{"compound": "Sr2InSbO6", "space_group": "C2/m", "system": "neutral O vacancy (4-fold site), 30-atom cell", "method": "DFT (r2SCAN)", "average outward displacement of the defect's nearest neighbors [Å]": -0.061, "greatest distance moved by any host atom [Å]": 0.474}
{"compound": "ZrMo3S6Te2", "space_group": "P3m1", "system": "neutral Mo-on-Te antisite (site 1 of 2), 36-atom cell", "method": "r2SCAN+rVV10", "average outward displacement of the defect's nearest neighbors [Å]": -0.177, "greatest distance moved by any host atom [Å]": 0.182}
{"compound": "Zr₃IrRhAuZn₃", "space_group": "P3, #143", "system": "neutral Zn vacancy defect, 27-site supercell", "method": "DFT (r2SCAN)", "average outward displacement of the defect's nearest neighbors [Å]": -0.031, "greatest distance moved by any host atom [Å]": 0.199}
{"compound": "Sr₃Pd₄Sn₇", "space_group": "P1̄, #2", "system": "neutral Sn vacancy defect (12-fold site), 28-site supercell", "method": "DFT (r2SCAN)", "average outward displacement of the defect's nearest neighbors [Å]": -0.027, "greatest distance moved by any host atom [Å]": 0.235}
{"compound": "Zr₃SeTe₅", "space_group": "P3m1, #156", "system": "neutral Te vacancy defect (site 5 of 5), 36-site supercell", "method": "rVV10", "average outward displacement of the defect's nearest neighbors [Å]": 0.070, "greatest distance moved by any host atom [Å]": 0.072}
{"compound": "Mg4Ag3Ge", "space_group": "R-3m", "system": "neutral Mg vacancy (14-fold site), 32-atom cell", "method": "DFT (r2SCAN)", "average outward displacement of the defect's nearest neighbors [Å]": -0.054, "greatest distance moved by any host atom [Å]": 0.171}
{"compound": "Co₅Ni₂Al₅", "space_group": "C2, #5", "system": "neutral Co-on-Al antisite defect (next to 8 Al, 2 Co and 2 Ni), 36-site supercell", "method": "DFT (PBEsol)", "average outward displacement of the defect's nearest neighbors [Å]": -0.033, "greatest distance moved by any host atom [Å]": 0.114}
{"compound": "NbWMo₂Si₈", "space_group": "I4/mmm, #139", "system": "neutral Si vacancy defect (next to 4 Mo, 5 Si and 1 W), 24-site supercell", "method": "DFT (r2SCAN)", "average outward displacement of the defect's nearest neighbors [Å]": 0.000, "greatest distance moved by any host atom [Å]": 0.120}
{"compound": "In7P4Sb3", "space_group": "P1", "system": "neutral P vacancy (site 3 of 4), 28-atom cell", "method": "DFT (r2SCAN)", "average outward displacement of the defect's nearest neighbors [Å]": -0.170, "greatest distance moved by any host atom [Å]": 0.810}
{"compound": "Y₈Ge₅S", "space_group": "I4̄, #82", "system": "neutral Ge vacancy defect (site 2 of 2), 28-site supercell", "method": "DFT (r2SCAN)", "average outward displacement of the defect's nearest neighbors [Å]": 0.003, "greatest distance moved by any host atom [Å]": 0.479}
{"compound": "Pt₉Pd₂Zn", "space_group": "P4/mmm, #123", "system": "neutral Pt vacancy defect (site 3 of 4), 48-site supercell", "method": "DFT (r2SCAN)", "average outward displacement of the defect's nearest neighbors [Å]": -0.056, "greatest distance moved by any host atom [Å]": 0.100}
{"compound": "HfZrSn₂O₈", "space_group": "Pm, #6", "system": "neutral Zr-on-Sn antisite defect (site 1 of 2), 24-site supercell", "method": "DFT (r2SCAN)", "average outward displacement of the defect's nearest neighbors [Å]": 0.017, "greatest distance moved by any host atom [Å]": 0.104}
{"compound": "Ga₂AlN₂P", "space_group": "P6₃mc, #186", "system": "neutral N vacancy defect (next to 1 Al and 3 Ga), 36-site supercell", "method": "DFT (r2SCAN)", "average outward displacement of the defect's nearest neighbors [Å]": -0.019, "greatest distance moved by any host atom [Å]": 0.104}
{"compound": "Ru₂NiAgAl₆", "space_group": "Amm2, #38", "system": "neutral Ni-on-Ru antisite defect (next to 9 Al, 1 Ni and 4 Ru), 30-site supercell", "method": "DFT (r2SCAN)", "average outward displacement of the defect's nearest neighbors [Å]": -0.011, "greatest distance moved by any host atom [Å]": 0.090}
{"compound": "Cd3ZnSe3Te", "space_group": "Pmm2", "system": "neutral Se vacancy (site 1 of 3), 32-atom cell", "method": "DFT (r2SCAN)", "average outward displacement of the defect's nearest neighbors [Å]": -0.252, "greatest distance moved by any host atom [Å]": 0.773}
{"compound": "MgGeP₂O₈", "space_group": "C2/m, #12", "system": "neutral Mg-on-Ge antisite defect, 48-site supercell", "method": "DFT (r2SCAN)", "average outward displacement of the defect's nearest neighbors [Å]": 0.146, "greatest distance moved by any host atom [Å]": 0.185}
{"compound": "V₈Ni", "space_group": "I4/mmm, #139", "system": "neutral vanadium vacancy defect (8-fold site), 27-site supercell", "method": "DFT (r2SCAN)", "remark": "doubtful: the result may have an error that comes from the set-up or the analysis", "average outward displacement of the defect's nearest neighbors [Å]": -0.060}
{"compound": "Hf₂TiSi₂", "space_group": "P4/mbm, #127", "system": "neutral Si vacancy defect, 30-site supercell", "method": "DFT (r2SCAN)", "average outward displacement of the defect's nearest neighbors [Å]": -0.005, "greatest distance moved by any host atom [Å]": 0.039}
{"compound": "Pd₅SnSe", "space_group": "P4/mmm, #123", "system": "neutral Pd vacancy defect (12-fold site), 28-site supercell", "method": "DFT (r2SCAN)", "average outward displacement of the defect's nearest neighbors [Å]": -0.044, "greatest distance moved by any host atom [Å]": 0.086}
{"compound": "Ni₃Cu₂Ga", "space_group": "Cmmm, #65", "system": "neutral Ni vacancy defect (next to 6 Cu, 2 Ga and 4 Ni), 36-site supercell", "method": "DFT (r2SCAN)", "average outward displacement of the defect's nearest neighbors [Å]": -0.027, "greatest distance moved by any host atom [Å]": 0.065}
{"compound": "Ca₂Ir₄NiP₃", "space_group": "P4̄m2, #115", "system": "neutral Ca vacancy defect, 30-site supercell", "method": "DFT (r2SCAN)", "average outward displacement of the defect's nearest neighbors [Å]": -0.015, "greatest distance moved by any host atom [Å]": 0.055}
{"compound": "InGa₄Al₃N₈", "space_group": "P3m1, #156", "system": "neutral N vacancy defect (site 7 of 8), 48-site supercell", "method": "DFT (r2SCAN)", "average outward displacement of the defect's nearest neighbors [Å]": -0.066, "greatest distance moved by any host atom [Å]": 0.213}
{"compound": "CaPt₅Sb", "space_group": "P1̄, #2", "system": "neutral Ca vacancy defect (18-fold site), 42-site supercell", "method": "DFT (PBEsol)", "average outward displacement of the defect's nearest neighbors [Å]": 0.025, "greatest distance moved by any host atom [Å]": 0.262}
{"compound": "WTiMo2Se8", "space_group": "Imm2", "system": "neutral Se vacancy (site 3 of 4), 24-atom cell", "method": "r2SCAN+rVV10", "average outward displacement of the defect's nearest neighbors [Å]": -0.030, "greatest distance moved by any host atom [Å]": 0.044}